Calculated properties

When Rb3MoN3 (#63) is calculated with r2SCAN, the effective mass of electrons is 0.58 m_0. When Mg5TeSe4 (#119) is calculated with r²SCAN+rVV10, the effective mass of electrons is 0.24 m_0. When BaSrBiAt (#160) is calculated with r²SCAN+rVV10, the effective mass of electrons is 0.38 m_0. We ran r2SCAN on AcZn2VN4 (#121) and found that its effective mass of electrons is 1.10 m_0. When SrAlSiH (#156) is calculated with r2SCAN, the effective mass of electrons is 0.35 m_0. We ran r²SCAN+U on CoF2 (#136) and found that its effective mass of electrons is 21.00 m_0. We ran r²SCAN+U on Tl2W3MoO12 (C2/m) and found that its effective mass of electrons is 0.98 m_0. When OsOF3 (Cmcm) is calculated with r²SCAN+rVV10, the effective mass of electrons is 0.63 m_0. When Pb5Zr2Ti3O15 (#25) is calculated with r2SCAN, the effective mass of electrons is 3.00 m_0. When C2H4N5NaO6 (C2/c) is calculated with r²SCAN+rVV10, the effective mass of electrons is 8.30 m_0. When MnHAsO4·H2O (P21) is calculated with r²SCAN+U+rVV10, the effective mass of electrons is 0.48 m_0. When Rb3Tm2Cu4Br13 (#201) is calculated with r²SCAN+rVV10, the effective mass of electrons is 0.42 m_0. When CaFe3Si2O8(OH) (P21/c) is calculated with r²SCAN+U, the effective mass of electrons is 11.00 m_0. When Ga3AlO6 (#148) is calculated with r2SCAN, the effective mass of electrons is 0.30 m_0. We ran r2SCAN on Cs2NaFe(CN)6 (#14) and found that its effective mass of electrons is 34.00 m_0. When Ba3ZnSb2O9 (P-3m1) is calculated with r2SCAN, the effective mass of electrons is 0.21 m_0.